{"formula": "LiTa3Au2H4", "sg": "P4/mmm", "xc": "r²SCAN", "net magnetization [μ_B/atom]": 0.00}
{"formula": "potassium peroxide", "sg": "No. 64", "xc": "HSE", "net magnetization [μ_B/atom]": 0.00}